Computed values

Formula; Symmetry; Case; Functional; Magnetic moment per atom [Bohr magnetons per atom]
FeCSi; C2/m; spins ferromagnetic; GGA-PBEsol; 0.15